Computed values

## Hf2NiRuSb2 (space group I-42d)
DFT (r2SCAN) results
distance to the convex hull: 0.0 meV/atom
crystal binding energy relative to isolated atoms: 5.56 eV atom⁻¹
crystal density: 10.7 g cm⁻³
heat of formation with spin-orbit effects included: -0.762 eV atom⁻¹